First-principles data

Si2Zr (Cmcm), Ar_{i} diffusion, at rest Ar takes a site of Si and pushes that atom out, at the highest saddle for diffusion in three dimensions, Ar next to 3 Zr and 7 Si, host Si displaced off the lattice sites
functional: DFT (r2SCAN)
vibrational energy ħω of Ar in the fixed host (lower of two modes across the path): 38 meV
vibrational energy ħω of Ar in the fixed host (higher of two modes across the path): 39 meV